- ZrNbN(101) [P4/nmm, tetragonal], 9.1 Å thin film: r2SCAN+rVV10 work function 4.00 eV
- La2NiAl4Ge2(100) [I4/mmm, tetragonal], 8.5 Å thin film: LDA work function 3.63 eV
- NbSn5 [Pmma], neutral Sn vacancy (8-fold site), 24-atom cell: PBEsol electronic DOS in a window of about ±0.4 eV centered on the Fermi energy 0.534 states/eV per atom
- Sr2Pd6CuAg3 [P-6m2, hexagonal]: PBEsol average volume per atom 18.6 Å³/atom
- Ta2GaC MAX phase, Zn_Ga, 1 of 8 replaced: r2SCAN+SOC (remark: doubtful: it includes the strain energy of another functional's geometry) substitution energy E_sub 0.38 eV
- RuIr2Co(100) [I4/mmm, tetragonal], 5.6 Å thin film: PBEsol (remark: doubtful) E_surf 3.38 J/m2
- Na2ZnGe2Se6 [Fmmm], P substituting for Se (2-fold site), 1 in 24: MACE-MPA-0 (machine-learned potential) substitution energy E_sub 1.19 eV
- SrAgTeF [P4/nmm], P substituting for Te, 1 in 8: RS-DDH (remark: doubtful) total spin magnetic moment of the cell 1 Bohr magnetons
- molybdenum diarsenide (MoAs2) [Cmc21, orthorhombic]: WC electronic DOS in a window of about ±0.2 eV centered on the Fermi energy 0.205 states/eV per atom
- Zn2GaPN4 [Pmn21, orthorhombic]: LDA (remark: doubtful: it includes the strain energy of another functional's geometry) enthalpy of formation -0.90 eV/atom
- BaPtPdAl2(110) [Cmme, orthorhombic], 6.7 Å thin film: r2SCAN+SOC (remark: doubtful: it includes the strain energy of another functional's geometry) E_surf 0.88 J/m2
- ScIn2Se4 [R-3m, rhombohedral], 2D slab, 2 monolayers: HSE06+D3(BJ) work function 3.80 eV